Simulation summary

With PBEsol (partly with r2SCAN force constants) + T-matrix and Boltzmann transport, we obtain for Ca replacing Si in 4H-silicon carbide (4H polytype, quasicubic silicon site, -2 charge state, defect density 1 × 10²⁰ cm⁻³, without phonon-electron scattering, orientational average) (remark: the same calculation in r2SCAN missed its lab check on dopants that give free carriers; the defect's scattering is probably a little low; from a small supercell, whose images affect the defect strongly) a κ$_{L}$ (300 K, defect IFC perturbation only) of 184 W/m·K.

Calculations on Al replacing In in InP (indium(III) phosphide) (uncharged) with HSE06 (partly with r2SCAN force constants) + T-matrix and Boltzmann transport (remark: the same calculation in r2SCAN missed its lab check) yield a lattice thermal conductivity at 300 K for a defect concentration of 1 × 10¹⁷ cm⁻³ of 71.6 W/m·K, a 300 K lattice thermal conductivity at a defect density of 1E18 cm-3 of 70.5 W/m·K, a phonon contribution to the thermal conductivity at 300 K with 1 × 10¹⁹ defects per cm³ of 62.9 W/m·K, a k$_{ph}$ (300 K, defect conc. 1e20 cm⁻³) of 37.3 W/m·K and a phononic thermal conductivity at 300 K with 1 × 10²¹ defects per cubic centimetre of 14.9 W/m·K.

With r2SCAN + T-matrix and Boltzmann transport, we obtain for interstitial Mg in zinc-blende AlAs [F-43m] (charge +2, no free-carrier scattering) (remark: this method missed its lab check on dopants that give free carriers; the defect's scattering is probably a little low) a lattice thermal conductivity at 300 K for a defect concentration of 1 × 10¹⁷ cm⁻³ of 100 W/m·K, a 300 K lattice thermal conductivity at a defect density of 1E18 cm-3 of 98.8 W/m·K, a phonon contribution to the thermal conductivity at 300 K with 1 × 10¹⁹ defects per cm³ of 86.8 W/m·K, a k$_{ph}$ (300 K, defect conc. 1e20 cm⁻³) of 52.1 W/m·K and a phononic thermal conductivity at 300 K with 1 × 10²¹ defects per cubic centimetre of 23.0 W/m·K.

Calculations on V on Ga's site in ZnInGaO4 [R3m] (ordered model, charge +2, no free-carrier scattering, 1e20 defects/cm³, averaged over directions) with PBEsol (partly with r2SCAN force constants) + T-matrix and Boltzmann transport (remark: the same calculation in r2SCAN missed its lab check on dopants that give free carriers; the defect's scattering is probably a little low; the real, disordered material conducts heat much less well) yield a k$_{L}$ (T = 300 K, boundary scattering length 20 nm) of 4.94 W/m·K, a k$_{L}$ (T = 300 K, boundary scattering length 100 nm) of 8.73 W/m·K and a k$_{L}$ (T = 300 K, boundary scattering length 1000 nm) of 14.9 W/m·K.

Calculations on a vacancy on O's site in beta-Ga2O3 [C2/m] (fourfold O site, charge +2, no free-carrier scattering, 1e20 defects/cm³, axes b < c < a) with HSE06 (partly with r2SCAN force constants) + T-matrix and Boltzmann transport (remark: the same calculation in r2SCAN missed its lab check on dopants that give free carriers; the defect's scattering is probably a little low; a lower structure may have been missed; this charge state may not be the stable one) yield a lattice thermal conductivity κ$_{lat}$ in the [100] direction at 300 K of 10.4 W/m·K, a lattice thermal conductivity along the b axis at 300 K of 16.1 W/m·K and a lattice thermal conductivity κ$_{L}$ along c* at 300 K of 14.1 W/m·K.

With PBEsol (partly with r2SCAN force constants) + T-matrix and Boltzmann transport, we obtain for interstitial Mg in diamond cubic Si [Fd-3m] (charge +2, no free-carrier scattering) (remark: the same calculation in r2SCAN missed its lab check on dopants that give free carriers) a lattice thermal conductivity at 300 K for a defect concentration of 1 × 10¹⁷ cm⁻³ of 131 W/m·K, a 300 K lattice thermal conductivity at a defect density of 1E18 cm-3 of 131 W/m·K, a phonon contribution to the thermal conductivity at 300 K with 1 × 10¹⁹ defects per cm³ of 125 W/m·K, a k$_{ph}$ (300 K, defect conc. 1e20 cm⁻³) of 96.0 W/m·K and a phononic thermal conductivity at 300 K with 1 × 10²¹ defects per cubic centimetre of 49.9 W/m·K.

With PBEsol (partly with r2SCAN force constants) + T-matrix and Boltzmann transport, we obtain for substitutional Na in cubic diamond (carbon) (neutral charge state, spin magnetic moment 3 μ$_{B}$) (remark: the same calculation in r2SCAN missed its lab check; leaves out scattering by the defect's spin or reorientation; rough, as it's largely extrapolated to long waves; from a small supercell, whose images affect the defect strongly; rough, as a distortion around the defect is nearly unstable) a phononic thermal conductivity at 300 K with 1 × 10²¹ defects per cubic centimetre of 121 W/m·K.

With r2SCAN + T-matrix and Boltzmann transport, we obtain for S replacing O in MgO (magnesia) (uncharged) (remark: this method missed its lab check) a lattice thermal conductivity at 300 K for a defect concentration of 1 × 10¹⁷ cm⁻³ of 53.8 W/m·K, a 300 K lattice thermal conductivity at a defect density of 1E18 cm-3 of 53.6 W/m·K, a phonon contribution to the thermal conductivity at 300 K with 1 × 10¹⁹ defects per cm³ of 51.9 W/m·K, a k$_{ph}$ (300 K, defect conc. 1e20 cm⁻³) of 42.3 W/m·K and a phononic thermal conductivity at 300 K with 1 × 10²¹ defects per cubic centimetre of 24.3 W/m·K.

Calculations on Ca on Si's site in zinc-blende GeSi [F-43m] (ordered model, neutral, Ca relaxed off the site, 1e20 defects/cm³) with PBEsol (partly with r2SCAN force constants) + T-matrix and Boltzmann transport (remark: the same calculation in r2SCAN missed its lab check; rough, as its electronic state depends on the k-points; the real, disordered material conducts heat much less well; rough, as an atom is too loosely held to be harmonic; rough, as it relaxed to another structure than r2SCAN's; that move may be an artifact of one k-point; rough, as its distortion may be an artifact of one k-point; sensitive to a small gap between the defect's levels) yield a k$_{L}$ (T = 300 K, boundary scattering length 20 nm) of 5.48 W/m·K, a k$_{L}$ (T = 300 K, boundary scattering length 100 nm) of 8.84 W/m·K and a k$_{L}$ (T = 300 K, boundary scattering length 1000 nm) of 11.9 W/m·K.

With HSE06 (partly with r2SCAN force constants) + T-matrix and Boltzmann transport, we obtain for Sb replacing Al in alpha-aluminum oxide (direction-averaged value for charge-neutral defects) (remark: the same calculation in r2SCAN missed its lab check; may not be converged in the phonon mesh) a lattice thermal conductivity at 300 K for a defect concentration of 1 × 10¹⁷ cm⁻³ of 37.3 W/m·K, a 300 K lattice thermal conductivity at a defect density of 1E18 cm-3 of 37.0 W/m·K, a phonon contribution to the thermal conductivity at 300 K with 1 × 10¹⁹ defects per cm³ of 34.7 W/m·K, a k$_{ph}$ (300 K, defect conc. 1e20 cm⁻³) of 25.5 W/m·K and a phononic thermal conductivity at 300 K with 1 × 10²¹ defects per cubic centimetre of 11.5 W/m·K.

With HSE06 (partly with r2SCAN force constants) + T-matrix and Boltzmann transport, we obtain for substitutional Li in Ge (germanium) (q = -1, 2 unpaired spins, without phonon-carrier scattering) (remark: the same calculation in r2SCAN missed its lab check on dopants that give free carriers; leaves out scattering by the defect's spin or reorientation; rough, as it's largely extrapolated to long waves; rough, as its electronic state depends on the k-points; rough, as an atom is too loosely held to be harmonic) a phononic thermal conductivity at 300 K with 1 × 10²¹ defects per cubic centimetre of 7.86 W/m·K.

With HSE06 (partly with r2SCAN force constants) + T-matrix and Boltzmann transport, we obtain for Hf on Be's site in wurtzite BeO [P63mc] (charge +2, no free-carrier scattering, 1e20 defects/cm³, averaged over directions) (remark: the same calculation in r2SCAN missed its lab check on dopants that give free carriers; rough, as a distortion around the defect is nearly unstable) a κ$_{L}$ (300 K, defect mass perturbation only) of 190 W/m·K.

With r2SCAN + T-matrix and Boltzmann transport, we obtain for Zr replacing Ga in GaP (gallium(III) phosphide) (q = +1, defect density 1×10²⁰ cm⁻³, without phonon-carrier scattering) (remark: this method missed its lab check on dopants that give free carriers; the defect's scattering is probably a little low) a k$_{L}$ (T = 300 K, boundary scattering length 20 nm) of 6.00 W/m·K, a k$_{L}$ (T = 300 K, boundary scattering length 100 nm) of 12.4 W/m·K and a k$_{L}$ (T = 300 K, boundary scattering length 1000 nm) of 22.6 W/m·K.

Calculations on O replacing N in β-silicon nitride [P6$_{3}$/m] (N position 2c on the triad axis, defect charge +1, n$_{defect}$ = 1 × 10²⁰ cm⁻³, carrier–phonon scattering omitted, orientation-averaged) with r2SCAN + T-matrix and Boltzmann transport (remark: this method missed its lab check on dopants that give free carriers; the defect's scattering is probably a little low; this method makes the pure crystal's conductivity far too high) yield a κ$_{L}$ (300 K, defect IFC perturbation only) of 188 W/m·K.

With r2SCAN + T-matrix and Boltzmann transport, we obtain for Mo on Hf's site in monoclinic HfO2 [P21/c] (charge +2, no free-carrier scattering, 1e20 defects/cm³, averaged over directions) (remark: this method missed its lab check on dopants that give free carriers; the defect's scattering is probably a little low; the host's anharmonic force constants fit less well than usual) a k$_{L}$ (T = 300 K, boundary scattering length 20 nm) of 4.91 W/m·K, a k$_{L}$ (T = 300 K, boundary scattering length 100 nm) of 7.50 W/m·K and a k$_{L}$ (T = 300 K, boundary scattering length 1000 nm) of 10.4 W/m·K.

Calculations on Y on B's site in BN [F-43m] (neutral, 1e20 defects/cm³) with HSE06 (partly with r2SCAN force constants) + T-matrix and Boltzmann transport (remark: the same calculation in r2SCAN missed its lab check; from a small supercell, whose images affect the defect strongly) yield a κ$_{L}$ (300 K, defect mass perturbation only) of 363 W/m·K and a κ$_{L}$ (300 K, defect IFC perturbation only) of 313 W/m·K.

With HSE06 (partly with r2SCAN force constants) + T-matrix and Boltzmann transport, we obtain for As replacing Al in AlN (aluminum nitride) (-2 charge state, As relaxed off-center, excluding scattering by free carriers, orientationally averaged) (remark: the same calculation in r2SCAN missed its lab check on dopants that give free carriers; the defect's scattering is probably a little low; rough, as it's largely extrapolated to long waves; from a small supercell, whose images affect the defect strongly) a phononic thermal conductivity at 300 K with 1 × 10²¹ defects per cubic centimetre of 27.5 W/m·K.

Calculations on P replacing O in ZnO (zinc(II) oxide) (q = -1, defect density 1×10²⁰ cm⁻³, without phonon-carrier scattering, orientational average) with PBEsol (partly with r2SCAN force constants) + T-matrix and Boltzmann transport (remark: the same calculation in r2SCAN missed its lab check on dopants that give free carriers; the defect's scattering is probably a little low; the change in the bonds probably reaches beyond the atoms calculated) yield a k$_{L}$ (T = 300 K, boundary scattering length 20 nm) of 8.59 W/m·K, a k$_{L}$ (T = 300 K, boundary scattering length 100 nm) of 15.2 W/m·K and a k$_{L}$ (T = 300 K, boundary scattering length 1000 nm) of 23.3 W/m·K.

Calculations on S on N's site in wurtzite GaN [P63mc] (charge +1, no free-carrier scattering, 1e20 defects/cm³, averaged over directions) with HSE06 (partly with r2SCAN force constants) + T-matrix and Boltzmann transport (remark: the same calculation in r2SCAN missed its lab check on dopants that give free carriers) yield a κ$_{L}$ (300 K, defect mass perturbation only) of 230 W/m·K.

With r2SCAN + T-matrix and Boltzmann transport, we obtain for La replacing In in bixbyite indium(III) oxide (In position of site symmetry C2, charge state 0) (remark: this method missed its lab check) a lattice thermal conductivity at 300 K for a defect concentration of 1 × 10¹⁷ cm⁻³ of 13.4 W/m·K, a 300 K lattice thermal conductivity at a defect density of 1E18 cm-3 of 13.4 W/m·K, a phonon contribution to the thermal conductivity at 300 K with 1 × 10¹⁹ defects per cm³ of 13.2 W/m·K, a k$_{ph}$ (300 K, defect conc. 1e20 cm⁻³) of 11.8 W/m·K and a phononic thermal conductivity at 300 K with 1 × 10²¹ defects per cubic centimetre of 7.91 W/m·K.

Calculations on La replacing B in zinc-blende boron phosphide (charge-neutral defect, La displaced from the lattice site after relaxation) with r2SCAN + T-matrix and Boltzmann transport (remark: this method missed its lab check; rough, as it's largely extrapolated to long waves; rough, as an atom is too loosely held to be harmonic) yield a phononic thermal conductivity at 300 K with 1 × 10²¹ defects per cubic centimetre of 17.3 W/m·K.

With r2SCAN + T-matrix and Boltzmann transport, we obtain for C on Ga's site in zinc-blende GaAs [F-43m] (charge -1, no free-carrier scattering, 1e20 defects/cm³) (remark: this method missed its lab check on dopants that give free carriers; the defect's scattering is probably a little low) a κ$_{L}$ (300 K, defect IFC perturbation only) of 23.3 W/m·K.